First-principles data

MoSi [P4/nmm] was studied in PBEsol, where its formation energy equals -0.47 eV per atom.
Within isotropic Eliashberg theory in PBEsol, LiPtBe2 [Fm-3m] is found to have a superconducting temperature by isotropic Eliashberg theory of 2.7 K.
Sc2TcAg2 [P4/mmm] was studied in r2SCAN, where its density equals 7.40 g/cm³, its energy above competing phases equals 49 meV/atom, its cohesive energy equals 4.26 eV/atom and its states at Fermi level equals 0.50 per eV per atom.
InZr2NS2 [R-3m] was studied in r²SCAN+rVV10, where its volume equals 19.1 Å³ per atom.
Within Boltzmann equation in PET-MAD, on a structure that the potential relaxed and DFT didn't, Li2BeBrCl3 [R-3] (temperature: 300) is found to have a share of the heat-carrying phonons' scattering that is by four-phonon collisions at 300 K by the Boltzmann equation in a learned potential of 22 % and a free path beyond which half of the heat is carried at 300 K by the Boltzmann equation in a learned potential of 3.4 nm.
La2GeMoO8 [I-4] was studied in HSE06, where its computed least direct gap equals 4.07 eV.
Within r2SCAN, Ra2Nb2O7 [Cmc21] is found to have a volume of 16.0 Å³ per atom.
Na2ThSb2 [P-3m1] was studied in r²SCAN+rVV10, where its electron effective mass equals 0.74 electron masses.
HgV2O6 [C2/m] was studied in PBEsol, where its formation energy equals -1.93 eV per atom.
Ca3NbON3 [R3m] was studied in r²SCAN+rVV10, where its volume equals 13.9 Å³ per atom.
AgP8I [P-1] was studied in r2SCAN, where its formation energy equals -0.04 eV per atom.
Within HSE06, Li3Br3(ClO2)2 [P2] is found to have a computed band gap of 2.78 eV.